{"formula": "monoclinic strontium tellurite (SrTeO3)", "sg": "No. 11", "xc": "DFT-HSE06", "HSE06 minimum same-k energy spacing from the lowest conduction band to the next near the conduction band minimum (up to 5 eV) [eV]": 1.56}
{"formula": "ZnIn2GeN4", "sg": "I-42m", "xc": "DFT-HSE06", "HSE06 minimum same-k energy spacing from the lowest conduction band to the next near the conduction band minimum (up to 5 eV) [eV]": 2.78}
{"formula": "Ba3Bi2O8", "sg": "R-3m", "xc": "DFT-HSE06", "HSE06 minimum same-k energy spacing from the lowest conduction band to the next near the conduction band minimum (up to 5 eV) [eV]": 0.61}
{"formula": "monoclinic ordered MgGe0.5Si0.5N2", "sg": "No. 7", "xc": "DFT-HSE06", "HSE06 minimum same-k energy spacing from the lowest conduction band to the next near the conduction band minimum (up to 5 eV) [eV]": 1.75}